Calculated properties

compound & symmetry & functional & result \\
\hline
MgTiAgIn & P4mm & PBEsol & ρ(300 K) 24.4 μΩ-cm \\
Ca$_2$NBr & R$\bar{3}$m & PET-OMAD-S (machine-learned potential) & polycrystalline shear modulus in the Voigt-Reuss-Hill approximation 38.79 GPa; VRH-averaged elastic modulus E 95.04 GPa; highest zone-center phonon frequency of the computed cell 447.4 cm^-1; ν (Hill average) 0.225; longitudinal acoustic velocity (polycrystalline average) 5.470 km/s; polycrystalline shear wave velocity 3.258 km/s \\